{"formula": "Ba3Cu2P4", "sg": "C2/m", "xc": "PBEsol", "remark": "doubtful", "density of states within about 0.2 eV of the Fermi energy [states/eV per atom]": 0.389}
{"formula": "Cr", "sg": "Im-3m, cubic", "case": "under +4.5% shear between [001] and [110]", "xc": "MS2", "density of states within about 0.2 eV of the Fermi energy [states/eV per atom]": 0.604, "mean carrier speed at the Fermi energy [10⁵ m/s]": 5.795, "strain energy Es [meV/atom]": 7.541, "τ [GPa]": 5.191}
{"formula": "Y6NiGe2", "sg": "P-62m", "case": "+1% biaxial strain in the (10-10) plane", "xc": "HISS", "density of states within about 0.2 eV of the Fermi energy [states/eV per atom]": 0.945}
{"formula": "iron cobalt silicide (Fe6CoSi)", "sg": "P4/mmm, tetragonal", "case": "under biaxial strain of +0.5% in the (110) plane", "xc": "PBEsol", "density of states within about 0.2 eV of the Fermi energy [states/eV per atom]": 0.738, "degree of spin polarisation around EF [%]": -11.41, "largest single-site spin moment (m_max) [μB]": 2.387, "strain energy Es [meV/atom]": 0.422, "average in-plane stress (σxx + σyy)/2 (tensile > 0) [GPa]": 1.131}
{"formula": "FeAlGe", "sg": "P42/mmc", "xc": "AM05", "density of states within about 0.2 eV of the Fermi energy [states/eV per atom]": 0.641}
{"formula": "α-MoB2", "case": "+3% biaxial strain parallel to (11-20), zero out-of-plane strain", "xc": "r²SCAN+D3(BJ)", "density of states within about 0.2 eV of the Fermi energy [states/eV per atom]": 0.512, "mean carrier speed at the Fermi energy [10⁵ m/s]": 6.296, "strain energy Es [meV/atom]": 34.37, "average in-plane stress (σxx + σyy)/2 (tensile > 0) [GPa]": 19.86}
{"formula": "intermetallic Y3AuIn5", "sg": "P-62m, hexagonal", "xc": "r2SCAN", "density of states within about 0.2 eV of the Fermi energy [states/eV per atom]": 0.437, "VRH shear modulus G [GPa]": 34.93, "VRH Young's modulus [GPa]": 89.85, "C11 [GPa]": 104.1, "C12 [GPa]": 58.15, "C13 [GPa]": 46.56}
{"formula": "CaCrRh2", "sg": "P4/mmm", "case": "at 3 GPa", "xc": "PBEsol", "density of states within about 0.2 eV of the Fermi energy [states/eV per atom]": 0.781, "mean carrier speed at the Fermi energy [10⁵ m/s]": 3.236, "degree of spin polarisation around EF [%]": 35.36, "largest single-site spin moment (m_max) [μB]": 1.870, "magnetocrystalline anisotropy per atom (positive favours an easy axis over an easy plane) [meV/atom]": 0.067, "magneto-crystalline anisotropy energy (MAE) per volume (positive values favour an easy axis) [MJ/m³]": 0.695}